RPBE//rev-vdW-DF2 run on dissociation of adsorbed N₂H₄ into 2 adsorbed NH₂ on Mo(321) with 1.2 preadsorbed C₆H₆ per nm², A = 1.67 nm² (remark: any barrier to entering the layer is left out; no saddle was found on the path) finished: peak energy of the proposed reaction pathway with respect to the gaseous reactant = -0.87 eV
optB88-vdW//rev-vdW-DF2 run on dissociation of adsorbed RuCl₂(CO)₃ into RuCl(CO)₃* and Cl* on Al-terminated RuAl(100) bearing 1.9 CH₃CH(CH₂)CH₃ per nm², A = 1.07 nm² (remark: the same calculation in rev-vdW-DF2 missed its lab check on clean surfaces' barriers; no saddle was found on the path; the top lies below the separated reactants or products) finished: peak energy of the proposed reaction pathway with respect to the gaseous reactant = -4.67 eV
RPBE//rev-vdW-DF2 run on the reaction CoH(PF3)4* → CoH(PF3)3* + PF3* on Si-terminated CoSi2(111) precovered with 6.1 Co per nm², 1.49 nm² cell (remark: the program warned about an electronic state; no saddle, as the path falls straight to the products; further bonds break past the saddle) finished: peak energy of the proposed reaction pathway with respect to the gaseous reactant = 1.19 eV
RPBE//rev-vdW-DF2 run on Si₃H₈(ads) → SiH₃SiH₂(ads) + SiH₃(ads) on Si-terminated MoSi₂(112) (tetragonal phase) precovered with 14.5×10¹⁴ F atoms/cm², A = 1.24 nm² (remark: the layer has a lower arrangement that the search missed; the surface itself rearranges; counts from the reactant's rearranged layer; may include a further rebuilding of the surface; no saddle, and the path may rise further) finished: peak energy of the proposed reaction pathway with respect to the gaseous reactant = 2.79 eV
optB88-vdW//rev-vdW-DF2 run on splitting of adsorbed TaCl₅ into adsorbed TaCl₄ and one chlorine adatom on Al-terminated Al₃Ta(110) with aluminum predeposited at an areal density of 17.2 atoms/nm², A = 1.4 nm² (remark: the same calculation in rev-vdW-DF2 missed its lab check on clean surfaces' barriers; no saddle was found on the path) finished: peak energy of the proposed reaction pathway with respect to the gaseous reactant = -0.95 eV, peak energy shift ΔE_peak vs. the clean surface (proposed path, gas-referenced energies) = 1.08 eV
rev-vdW-DF2 run on Si₂H₆* → SiH₃SiH₂* + H* on Cl-precovered, Si-terminated NbSi₂(101̄2) (9.1 Cl/nm²), A = 1.53 nm² (remark: this method missed its lab check on clean surfaces' barriers; the layer has a lower arrangement that the search missed; the surface itself rearranges; counts from the reactant's rearranged layer; the top may be too high, as its layer is in a higher form than the reactant's; the search may have missed a lower arrangement of the layer; may include a further rebuilding of the surface; the barrier may be far too high, as the top wasn't joined to the reactant; getting through the layer probably has a higher barrier; no saddle, as the path falls straight to the products) finished: peak energy of the proposed reaction pathway with respect to the gaseous reactant = 0.59 eV
RPBE//rev-vdW-DF2 run on the reaction Ti(N(CH3)2)2Cl2* → Ti(CH3NCH2)(N(CH3)2)Cl2* + H* on Al-terminated γ-TiAl(110) precovered with 3.7 N(CH3)2 per nm², 1.37 nm² cell (remark: may include the slab's own magnetism; the program warned about an electronic state; no saddle was found on the path) finished: peak energy of the proposed reaction pathway with respect to the gaseous reactant = 2.19 eV
rev-vdW-DF2 run on I2* → 2 I* on Al/Ni-terminated NiAl(110) (remark: this method missed its lab check; no saddle, as the path falls straight to the products; a reactant or product has no intact minimum) finished: peak energy of the proposed reaction pathway with respect to the gaseous reactant = -1.35 eV
RPBE//rev-vdW-DF2 run on reaction Cl2* → 2 Cl* on Si-terminated C49-TiSi2(021) (axes a < c < b) (remark: no saddle, as the path falls straight to the products; a reactant or product has no intact minimum) finished: peak energy of the proposed reaction pathway with respect to the gaseous reactant = 0.13 eV
RPBE//rev-vdW-DF2 run on *RuOF₄ → *RuOF₃ + *F on C₂H₅*-precovered Ru(0001), 4.9 C₂H₅* nm⁻², A = 1.02 nm² (remark: the layer has a lower arrangement that the search missed; the layer rearranges into a higher form than its reference, and a lower one may exist; the search may have missed a lower arrangement of the layer; the barrier may be far too high, as the top wasn't joined to the reactant; any barrier to entering the layer is left out; no saddle, as the path falls straight to the products) finished: peak energy of the proposed reaction pathway with respect to the gaseous reactant = -2.18 eV
r2SCAN+rVV10//rev-vdW-DF2 run on reaction Rh(CH2CHCH2)(CO)2* → Rh(CH2CHCH2)(CO)* + CO* on Si-terminated MnP-type RhSi(011) (axes b < a < c) precovered with 12.6 H per nm², A = 1.58 nm² (remark: the same calculation in rev-vdW-DF2 missed its lab check on clean surfaces' barriers; the surface itself rearranges; the layer rearranges into a higher form than its reference, and a lower one may exist; no saddle was found on the path) finished: peak energy of the proposed reaction pathway with respect to the gaseous reactant = -0.53 eV
optB88-vdW//rev-vdW-DF2 run on IrCl(CO)₃* → Ir(CO)₃* + Cl* on Ir(111) precovered with 21.3 B/nm², A = 1.03 nm² (remark: the same calculation in rev-vdW-DF2 missed its lab check on clean surfaces' barriers; the surface itself rearranges; the layer rearranges into a higher form than its reference, and a lower one may exist; the search may have missed a lower arrangement of the layer; no saddle, as the path falls straight to the products) finished: peak energy of the proposed reaction pathway with respect to the gaseous reactant = -2.17 eV
RPBE//rev-vdW-DF2 run on Al(CH₃)₂Cl(ad) → Al(CH₃)₂(ad) + Cl(ad) on Al/Sc-terminated Al₃Sc(111) precovered with 10.3 × 10¹⁴ Sc atoms/cm², A = 1.16 nm² (remark: no saddle was found on the path) finished: peak energy of the proposed reaction pathway with respect to the gaseous reactant = -2.24 eV
rev-vdW-DF2 run on the reaction Cu(hfac)(cod)* → Cu(cod)* + hfac* on Al-terminated θ-CuAl2(001) precovered with 1.6 CH3CH(CH2)CH3 per nm², 1.83 nm² cell, cod: 1,5-cyclooctadiene, hfac: hexafluoroacetylacetonate (remark: this method missed its lab check on clean surfaces' barriers; the layer has a lower arrangement that the search missed; the layer rearranges into a lower form than its reference; no saddle was found on the path) finished: peak energy of the proposed reaction pathway with respect to the gaseous reactant = -3.41 eV
rev-vdW-DF2 run on MoO₂Br₂* → MoOBr₂* + O* on Br-precovered, Si-terminated Mo₃Si(110) (7.4 Br/nm²), A = 1.35 nm² (remark: this method missed its lab check on clean surfaces' barriers; the layer rearranges into a higher form than its reference, and a lower one may exist; any barrier to entering the layer is left out; no saddle, and the path may rise further) finished: peak energy of the proposed reaction pathway with respect to the gaseous reactant = 0.27 eV
optB88-vdW//rev-vdW-DF2 run on the reaction RhCl(PF3)2* → Rh(PF3)2* + Cl* on Rh(211) precovered with 4.5 Si per nm², 1.78 nm² cell (remark: the same calculation in rev-vdW-DF2 missed its lab check on clean surfaces' barriers; the barrier may be far too high, as the path may not begin at the reactant's lowest pose; the barrier may be far too high, as the top wasn't joined to the reactant; no saddle, as the path falls straight to the products) finished: peak energy of the proposed reaction pathway with respect to the gaseous reactant = -3.91 eV
r2SCAN+rVV10//rev-vdW-DF2 run on WBr₅(ads) → WBr₄(ads) + Br(ads) on WSi₂(112) (tetragonal, Si termination, W precoverage 18.5 nm⁻²), A = 1.24 nm² (remark: the same calculation in rev-vdW-DF2 missed its lab check on clean surfaces' barriers; the layer is metastable; no saddle, as the path falls straight to the products; a reactant or product has no intact minimum; further bonds break past the saddle) finished: peak energy of the proposed reaction pathway with respect to the gaseous reactant = -10.02 eV
RPBE//rev-vdW-DF2 run on reaction Al(CH3CH(CH2)CH3)2(iPr-amd)* → Al(CH3CH(CH2)CH3)2* + iPr-amd* on Al/Cu-terminated η2-CuAl(001) (axes b < c < a), iPr-amd: N,N'-diisopropylacetamidinate (remark: no saddle, as the path falls straight to the products; the top lies below the separated reactants or products) finished: peak energy of the proposed reaction pathway with respect to the gaseous reactant = 1.11 eV
RPBE//rev-vdW-DF2 run on reaction Zr(N(CH3)2)3(Cp)* → Zr(CH3NCH2)(N(CH3)2)2(Cp)* + H* on Si-terminated ZrSi2(021) (axes c < a < b) (remark: no saddle was found on the path) finished: peak energy of the proposed reaction pathway with respect to the gaseous reactant = 1.62 eV
RPBE//rev-vdW-DF2 run on elementary step Al(CH₃)₃* ⟶ Al(CH₃)₂* + CH₃* on Al₃Ti(110) (Al termination) precovered with 3.6 N(CH₃)₂/nm², A = 1.4 nm² (remark: the layer rearranges into a higher form than its reference, and a lower one may exist; the barrier may be far too high, as the top wasn't joined to the reactant; no saddle, as the path falls straight to the products; further bonds break past the saddle) finished: peak energy of the proposed reaction pathway with respect to the gaseous reactant = 1.93 eV